[DFT (r2SCAN)] AuIn (Cmcm): colour CIELAB (L*) = 91, colour CIELAB (a*) = 0.00, colour CIELAB (b*) = -1, colour CIELAB (C*) = 1
[DFT (r2SCAN)] Mo2Ce2C3 (C2/m): mean interband ε2 from 800 to 2500 nm = 36
[r²SCAN+rVV10] C10H18CdN4O8 (C2/m): electrons per atom (filled shells, N 2p) = 3.4, band centre from the valence band top (filled shells, N 2p) = -4.79 eV, electrons per atom (filled shells, H 1s) = 0.5, band centre from the valence band top (filled shells, H 1s) = -5.79 eV, electrons per atom (filled shells, Cd 4d) = 10, band centre from the valence band top (filled shells, Cd 4d) = -6.14 eV
[DFT (r2SCAN)] Li3ZnCO7P (P2_1): electron mass (along b) = 0.61 m_e, electron mass (at 27° from [101]) = 0.64 m_e, electron mass (along [10−1]) = 0.69 m_e